Computed values

NbNi3Pt4 (I4/mmm)
functional: r²SCAN + SOC
anisotropy constant K: 0.73 MJ/m³
magnetic anisotropy energy (MAE): 0.25 meV per magnetic atom

Ga4Mn3LaO12 (Im-3, cubic), T = 600 K
functional: r²SCAN+U
phonon thermal conductivity (κph): 5.3 W m⁻¹ K⁻¹

La4AuAl (P21/m)
functional: r2SCAN
Vzz(Au): 32.2 ×10²¹ V/m²
asymmetry parameter η of the Au EFG tensor: 0.48
Au NQCC (absolute value): 426 MHz
Au NQR frequency ν_NQR (highest line): 221 MHz

IrCaGe2 (Immm, orthorhombic)
functional: r2SCAN
Vzz(Ir): -22.0 ×10²¹ V/m²
asymmetry parameter η of the Ir EFG tensor: 0.45
Ir NQCC (absolute value): 435 MHz
Ir NQR frequency ν_NQR (highest line): 225 MHz

Ag2BaBS4 (I-42m, tetragonal)
functional: r2SCAN
elastic stiffness C66: 31.8 GPa

NdAuSb (P63/mmc)
functional: r2SCAN
Vzz(Au): -5.24 ×10²¹ V/m²
asymmetry parameter η of the Au EFG tensor: 0.00
Au NQCC (absolute value): 69.3 MHz
Au NQR frequency ν_NQR (highest line): 34.6 MHz

PtNiBa2 (R3m, rhombohedral)
functional: r²SCAN + SOC
mL(Ni) with spins along the c direction: 0.074 μB
mL(Pt) with spins along the c direction: 0.035 μB
orbital magnetic moment of platinum with spins along the a axis: 0.018 μB

amorphous As26Te74
functional: r²SCAN with HSE06's shift
calculated optical band gap Eg from the Tauc plot: 0.781 eV

NaAuPaTe3 (P21/m)
functional: r²SCAN+rVV10 shifted to the HSE06 gap
refractive index at 589 nm in a direction 35° from the b axis: 3.51
n at 589 nm along the indicatrix axis 44° from the crystallographic c axis: 3.54
refractive index at 589 nm for light polarized at 44° to a: 3.69

Pt8PdCo2 (C2/m, monoclinic)
functional: r²SCAN + SOC
orbital magnetic moment of cobalt with spins along [0.39 0 1]: 0.063 μB
orbital magnetic moment of palladium with spins along [0.39 0 1]: -0.001 μB
orbital magnetic moment of cobalt with spins along [−0.52 0 1]: 0.047 μB
orbital magnetic moment of palladium with spins along [−0.52 0 1]: -0.004 μB

Ga6Ba2O11 (Pnnm, orthorhombic), lanthanum dopant on a barium site (La_Ba), 4g site at (0.39, 0.64, 0), under growth conditions most favorable to the defect
functional: r²SCAN with HSE06 band edges
remark: further charges may be stable
formation energy in the +1 charge state with the Fermi level at the valence band maximum: -2.84 eV

V2CSe2 (P-3m1, trigonal)
functional: r²SCAN + SOC
anisotropy constant K: 0.048 MJ/m³
magnetic anisotropy energy (MAE): 0.011 meV per magnetic atom

Ru4LaSb12 (Im-3, cubic)
functional: revTPSS
lattice parameter a: 9.274 Å
experiment: a = 9.27 Å (filled skutterudite)

LaAuSb2 (P4/nmm)
functional: AM05
B0: 73 GPa

ZnSiP (C2/m, monoclinic)
functional: HSE06 + SOC
S (undoped, 300 K): -58 μV K⁻¹

RhCoFe4 (C2/m, monoclinic)
functional: r²SCAN + SOC
orbital magnetic moment of cobalt with spins along [0.28 0 1]: 0.071 μB
orbital magnetic moment of rhodium with spins along [0.28 0 1]: 0.060 μB
orbital magnetic moment of cobalt with spins along [1 0 −0.27]: 0.070 μB
orbital magnetic moment of rhodium with spins along [1 0 −0.27]: 0.056 μB

Ir2Sr3Sb4 (C2/m, monoclinic), Ir-193 Moessbauer spectrometry
functional: r²SCAN+rVV10
ΔEQ(Ir): -0.88 mm/s
Vzz(Ir): -5.17 ×10²¹ V/m²
asymmetry parameter η of the Ir EFG tensor: 0.84

MoO3 (molybdic oxide) (Pc, monoclinic)
functional: r2SCAN
m_pol (holes): 7.4 m0

CrVS3 (P21/m)
functional: r²SCAN + SOC
anisotropy constant K: 0.011 MJ/m³
magnetic anisotropy energy (MAE): 0.0031 meV per magnetic atom

Zn4MgTe5 (P3m1, trigonal), holes
functional: HSE06 + SOC
thermoelectric power (TEP) at 900 K with doping of 1e+18 per cubic centimetre: 593 μV K⁻¹
thermoelectric power (TEP) at 900 K with doping of 1e+19 per cubic centimetre: 397 μV K⁻¹
thermoelectric power (TEP) at 900 K with doping of 1e+20 per cubic centimetre: 218 μV K⁻¹
thermoelectric power (TEP) at 900 K with doping of 1e+21 per cubic centimetre: 82 μV K⁻¹

monolayer BiOI on IrO2(110)
functional: r²SCAN+rVV10 with HSE06 band edges
remark: the sheet didn't stay whole; this method failed a lab check: a barrier's change between two contacts, against spectra
electron Schottky barrier: -0.068 eV

KCu2S2O10H2 (C2/m, monoclinic)
functional: r2SCAN
formation energy per atom: -1.3 eV per atom

InSc3S6 (R3, rhombohedral)
functional: r2SCAN
m_pol (holes): 1.0 m0

RbLuS2O8 (P2/c, monoclinic), T = 600 K
functional: r2SCAN
frequency at which the normalised accumulated lattice thermal conductivity reaches 50%: 52 cm⁻¹
frequency at which the normalised accumulated lattice thermal conductivity reaches 90%: 1145 cm⁻¹